Computed values

formula; space group; theory; average DOS within approximately ±0.4 eV of the Fermi level [states/eV per atom]
Ba2IrCu; R3m; HSE06; 0.508